Computed values

With PBEsol on r²SCAN+rVV10 geometries, we obtain for an unsupported 6-cation-layer Hf0.5Zr0.5O2 (100) slab cleaved from the centrosymmetric orthorhombic Pbcn phase (4.9 x 5.7 x 5.2 Å reference cell for hkl, interleaved Hf and Zr planes, top and bottom surfaces each with 1 HF adsorbed per 30 Å² cell) (remark: not checked against measurements; sensitive to the arrangement of H) an absolute vacuum-level difference between the two surfaces of 0.01 eV.